CrMn4Se8 in R-3m, Cd_Mn (site 1 of 2), substitution level 1/8 by r2SCAN meta-GGA → energy of substitution 0.99 eV
AlGaIn2As4 in I-42m, Sn_Ga, substitution level 1/5 by r²SCAN+rVV10 (remark: doubtful) → energy of substitution 1.24 eV
Al3GaIn2P6 in P3m1, Pb_In (site 1 of 2), substitution level 1/6 by MACE-MPA-0+D3(BJ) (machine-learned potential) → energy of substitution 1.33 eV
RhY4 in I-42d, Co_Rh, substitution level 1/6 by GGA-PBEsol → energy of substitution 1.22 eV
C15 Co2Ti in Fd-3m, Pb_Ti, substitution level 1/8 by DFT-LDA (remark: doubtful: it includes the strain energy of another functional's geometry) → energy of substitution 2.06 eV
MgBaAsF in P4/nmm, P_As, substitution level 1/8 by GGA-PBEsol → energy of substitution 0.02 eV
Ta3NbMoS10 in Cm, Cl substituting for S (site 7 of 10), 1 in 30 by PET-OMAD-S (machine-learned potential) (remark: doubtful: it includes the strain energy of another functional's geometry) → energy of substitution -0.61 eV
NiAs-type titanium monoselenide, Zr_Ti, substitution level 1/18 by HSE06 hybrid DFT → energy of substitution -0.29 eV
Ti5Si3 in P63/mcm, Cr substituting for Ti (15-fold site), 1 in 20 by GGA-PBEsol → energy of substitution 1.51 eV
Fr2LiYAt6 in I4/mmm, Te substituting for At, 1 in 18 by r2SCAN meta-GGA → energy of substitution 1.96 eV
Ga4InP4As in Cm, Sn_Ga (site 3 of 4), substitution level 1/12 by SOGGA11 (remark: doubtful: it includes the strain energy of another functional's geometry) → energy of substitution 1.28 eV
Ba5SrMg4 in P4/mmm, Ca substituting for Ba (4-fold site), 1 in 20 by vdW-DF2 (remark: doubtful: it includes the strain energy of another functional's geometry) → energy of substitution 0.14 eV
VTi2ZrN4 in R-3m, S_N (next to 3 Ti and 3 Zr), substitution level 1/16 by GGA-PBEsol → energy of substitution 2.79 eV
silver indium diselenide (AgInSe2) in R-3m, Cd_In, substitution level 1/7 by GGA-PBEsol → energy of substitution 0.49 eV
LaMn2SiN in Cmcm, Fe substituting for Mn, 1 in 12 by r2SCAN meta-GGA (remark: not the ground state; doubtful: it includes the strain energy of another functional's geometry) → energy of substitution 0.36 eV
zirconium triselenide (ZrSe3) in P21/m, Li_Se (site 2 of 3), substitution level 1/24 by r²SCAN+D3(BJ) (remark: doubtful) → energy of substitution -1.29 eV
Co9MoWTa in R3m, Zr_Ta, substitution level 1/4 by r²SCAN+SOC (remark: doubtful: it includes the strain energy of another functional's geometry) → energy of substitution 0.32 eV
Sn3Sc5 in P63/mcm, Bi_Sn, substitution level 1/12 by mBEEF (remark: doubtful: it includes the strain energy of another functional's geometry) → energy of substitution 0.08 eV
AlZnCuPd in P4mm, Ga_Zn, substitution level 1/8 by r2SCAN meta-GGA → energy of substitution 0.06 eV
Pt3Sn2S2Se8 in P3m1, Te_S (next to 3 Pt), substitution level 1/6 by rVV10 → energy of substitution 0.11 eV
SnAsTe3, P_As in a sheet, substitution level 1/7 by PET-OMat-S (machine-learned potential) → energy of substitution 0.48 eV
stannite-type SnHgCu2Te4, Co_Sn, substitution level 1/4 by MACE-MPA-0 (machine-learned potential) → energy of substitution 1.07 eV
AlCoIrTi in F-43m, Ni_Ir, substitution level 1/8 by SevenNet-l3i5 (machine-learned potential) → energy of substitution 0.28 eV
h-Al2Ti, Si_Al (site 1 of 3), substitution level 1/24 by r2SCAN meta-GGA → energy of substitution 0.02 eV